DFT results

We ran DFT-r2SCAN on VSn2 on GaAs(001) and found that its γ<sub>int</sub> is 0.94 J m-2. When MgPd on GaSb(110) is calculated with DFT-r2SCAN, the γ<sub>int</sub> is 0.49 J m-2. We ran DFT-r2SCAN on HfGe on a ZnTe (110) substrate and found that its γ<sub>int</sub> is 1.09 J m-2. We ran DFT-r2SCAN on RhO<sub>2</sub> on a β-Ga<sub>2</sub>O<sub>3</sub> (100) substrate and found that its γ<sub>int</sub> is 1.61 J m-2. We ran DFT-r2SCAN on BaGe on a ZnO (10-10) substrate and found that its γ<sub>int</sub> is -1.33 J m-2. When CaGe on an InAlP<sub>2</sub> (110) substrate is calculated with DFT-r2SCAN, the γ<sub>int</sub> is -0.09 J m-2. We ran DFT-r2SCAN on Er<sub>2</sub>Pt on a Ga<sub>2</sub>AsP (001) substrate and found that its γ<sub>int</sub> is -1.04 J m-2. When CuZn on a Ge (110) substrate is calculated with DFT-r2SCAN, the γ<sub>int</sub> is 0.86 J m-2. We ran DFT-r2SCAN on Lu<sub>3</sub>Si<sub>5</sub> on a Si (111) substrate, with interfacial Al and found that its γ<sub>int</sub> is 0.32 J m-2. We ran DFT-r2SCAN on Ti2AlC on ZnO(0001) and found that its γ<sub>int</sub> is -4.73 J m-2. We ran DFT-r2SCAN on Ir on an AlGaN<sub>2</sub> (000-1) substrate and found that its γ<sub>int</sub> is 1.49 J m-2. When Cr<sub>3</sub>Si on a Si (100) substrate, with interfacial W is calculated with DFT-r2SCAN, the γ<sub>int</sub> is 1.65 J m-2. When Zr on GaAs(001) is calculated with DFT-r2SCAN, the γ<sub>int</sub> is -1.93 J m-2. When Ti<sub>3</sub>Rh<sub>5</sub> on an AlGaN<sub>2</sub> (0001) substrate is calculated with DFT-r2SCAN, the γ<sub>int</sub> is 1.83 J m-2. When ScPd<sub>2</sub>Ga on a 4H-SiC (0001) substrate is calculated with DFT-r2SCAN, the γ<sub>int</sub> is 1.38 J m-2. When ScSi on α-Ga2O3(11-20) is calculated with DFT-r2SCAN, the γ<sub>int</sub> is -4.86 J m-2.